DFT results

compound, case, functional, remark, result
"O3≡Si• dangling bond near the SiO₂/Si₀.₇₅Ge₀.₂₅(001) interface, with the Si₀.₇₅Ge₀.₂₅ pseudomorphically strained to Si", "3.6 Å into the amorphous SiO2 from interface 2, total charge 0, reaction: Si• + HCl → Si-Cl + H", r²SCAN, "one path at one site in one model; the released atom ends up bonded, not free; an end point may not be fully relaxed; more than one step, with one saddle converged; not checked against measurements", ETS − EFS 1.75 eV
otherwise H-covered Si(001)-2×1 with rebonded SB steps, "reaction GeH3SiH3(g) → GeH3* + SiH3* (dissociative adsorption) at two neighbouring rebonded atoms at a step's foot (bare Si and bare Si), 4.73 nm² cell", r2SCAN+rVV10, this method missed its lab check on barriers; other bonds change too; the product isn't quite the equation's, energy barrier of the reverse step 1.12 eV
SiO₂(101) surface (α-cristobalite) bearing 4.9 OH/nm² as single silanols, "reaction O-Zr(NMe2)3* + NH3 → O-Zr(NH2)(NMe2)2* + HNMe2 (co-reactant's ligand exchange; following O-H* + Zr(NMe2)4 → O-Zr(NMe2)3* + HNMe2; the grafted Zr is bonded to one O and one OH of the surface), 1.63 nm² simulation cell", r2SCAN+rVV10, this method missed its lab check on barriers; a barrierless path may exist; a lower path may exist; other bonds change too, "Ea,rev (from adsorbed products) 2.24 eV"
pristine MgO(100), "etch step COF2(g) → COF (on 1 Mg and 1 O) + F (on 2 Mg) (COF2 breaking its C-F bond), lateral cell size: 1.41 nm²", RPBE//r2SCAN+rVV10, not checked against measurements; a lower path may exist; the path starts from an adduct; the product is barely a minimum; the saddle covers only a later part of the step; the saddle covers only part of the step; the saddle may be that of another motion, Ea (reverse) 0.02 eV
a Si dangling bond (backed by three N) near the interface of Si3N4 on the polar faces of GaN, "1.0 Å into the amorphous Si3N4 from interface 2, the N face, (000-1), of GaN against Si3N4, total charge 0, reaction: Si• + H2 → Si-H + H", RPBE, one path at one site in one model; the products have a lower arrangement; not checked against measurements, ETS − EFS 0.06 eV; ΔE_rxn 0.57 eV
a-Si₃N₄ with 4.3 NH₂/nm² and 4.3 NH/nm², "etch step (*N)3Si(NH2) + HF(g) → (*N)2SiF(NH2) + *NH (HF breaking the Si-N back bond), scission of the 1.77 Å bond at the Si with starting Si-N bonds of 1.72, 1.75, 1.77 and 1.77 Å, in-plane cell area 1.16 nm²", HSE06-D3(BJ)//r2SCAN+rVV10, "r2SCAN+rVV10 missed its lab check on barriers; a higher saddle may lie on the way; its edge-sharing tetrahedra may be unusually reactive; one patch of a glass that a learned potential made; one site of one small amorphous model; the saddle covers only a later part of the step; the saddle covers only part of the step; the surface is metastable, as it has a lower form", Ea (reverse) 2.10 eV
a Si dangling bond (backed by three Si) near the interface of HfSiO4 on Si(001), "0.6 Å into the Si from interface 1, the upper (001) face of Si against HfSiO4, total charge 0, reaction: Si• + H2 → Si-H + H", r2SCAN+rVV10, "one path at one site in one model; the released atom ends up bonded, not free; the products have a lower arrangement; the same calculation in HSE06 missed its lab check", ETS − EFS 0.05 eV; ΔE_rxn 0.98 eV
Ru(0001) at a terrace loading of 1.0 F/nm², "etch step *RuO2F + *F → RuO2F2(g) (the Ru is an adatom, and takes F from the terrace), in-plane supercell area: 1.01 nm2", rev-vdW-DF2//r2SCAN+rVV10, not checked against measurements; a higher saddle may lie on the way; a structure isn't fully relaxed; its electronic state is in doubt, reverse activation barrier relative to the adsorbed products 0.11 eV